* 2H-WTe2, atomically thin sheet, N = 4 layers: r2SCAN+rVV10 (remark: doubtful) hole effective mass (harmonic mean over directions) 0.383 m_0
* cotunnite-type ZrO2: r2SCAN+D3(BJ)-ATM hole effective mass (harmonic mean over directions) 1.186 m_0
* zinc-blende BeTe: PBE+D3(BJ) hole effective mass (harmonic mean over directions) 0.278 m_0
* CdTeMoO6 in P-421m, no. 113, atomically thin sheet, thickness 1 layer: r2SCAN+D3(BJ) hole effective mass (harmonic mean over directions) 3.557 m_0
* HfZr2Si3O12 in P2, no. 3: GGA-PBEsol hole effective mass (harmonic mean over directions) 2.415 m_0, ΔH_mix relative to HfSiO4 (P2) and ZrSiO4 (P2) -0.865 meV/atom
* SnO in Pmn21: SCAN hole effective mass (harmonic mean over directions) 0.850 m_0
* BaPbMoWO8 in I-4: GGA-PBEsol hole effective mass (harmonic mean over directions) 2.836 m_0, ΔH_mix relative to Pb2MoWO8 (I-4) and Ba2MoWO8 (I-4) 6.530 meV/atom
* Ga2LaYO6 in R32, no. 155: r²SCAN (remark: doubtful) hole effective mass (harmonic mean over directions) 1.655 m_0
* AgBiOCl2 in Cmcm, sheet, 2 layers: r2SCAN+rVV10 (remark: doubtful: the cells may differ in a second way, such as a distortion that only some of them made, so their differences needn't come from the stated change) hole effective mass (harmonic mean over directions) 2.375 m_0
* TiSn3O8 in P3m1: r²SCAN (remark: doubtful) hole effective mass (harmonic mean over directions) 4.212 m_0
* Al5P3Sb2 in C2: WC hole effective mass (harmonic mean over directions) 0.321 m_0
* ordered InTe0.25Se0.25S0.5 in Pm, no. 6, atomically thin sheet, thickness 1 layer: r2SCAN+D3(BJ) hole effective mass (harmonic mean over directions) 0.255 m_0
* Sn2BiNbO6 in R3, no. 146, atomically thin sheet, N = 2 layers: MS2 hole effective mass (harmonic mean over directions) 0.625 m_0
* ordered Sn0.125Ge0.125Si0.75O2 in C2/m, no. 12: GGA-PBEsol hole effective mass (harmonic mean over directions) 1.288 m_0, ΔH_mix relative to GeSi3O8 (C2/m) and SnSi3O8 (C2/m) 10.48 meV/atom
* ordered Al0.5In0.5GaZnO4 in Pm, no. 6: DFT-LDA (remark: doubtful) hole effective mass (harmonic mean over directions) 1.200 m_0
* CaFCl in P3m1, no. 156: LDA (VWN) hole effective mass (harmonic mean over directions) 2.177 m_0
* ordered Sn0.75Ge0.25S0.125Se0.625Te0.25 in Pm, no. 6: optB88-vdW hole effective mass (harmonic mean over directions) 0.540 m_0, ΔH_mix relative to Ge8SSe5Te2 (Pm) and Sn8SSe5Te2 (Pm) 16.24 meV/atom
* ordered Mg0.2Cd0.8S0.2Te0.8 in Cm, no. 8: GGA-PBE hole effective mass (harmonic mean over directions) 0.219 m_0
* NaLiPNbS6 in R3: GGA-PBE hole effective mass (harmonic mean over directions) 1.339 m_0
* Al5SbPAs3 in Cm: GGA-PBEsol hole effective mass (harmonic mean over directions) 0.350 m_0, ΔH_mix relative to Al5P2As3 (Cm) and Al5Sb2As3 (Cm) 9.555 meV/atom
* CsInI2 in P-3m1, no. 164: r²SCAN hole effective mass (harmonic mean over directions) 1.304 m_0
* ZrNI in R-3m, no. 166, atomically thin sheet, thickness 1 layer: PBE+D3(BJ) hole effective mass (harmonic mean over directions) 0.452 m_0
* ordered Sb2Se1.5Te1.5 in C2/m, no. 12, atomically thin sheet, thickness 1 layer: PBE+D3 hole effective mass (harmonic mean over directions) 0.778 m_0
* LaSbO4 in Pbcn, no. 60: GGA-PBE hole effective mass (harmonic mean over directions) 1.341 m_0